First-principles data

Q: What does DFT (LDA) give for Pb2Nb2O7 (Fd-3m)?
A: The mean electron effective mass is 0.92 m_e.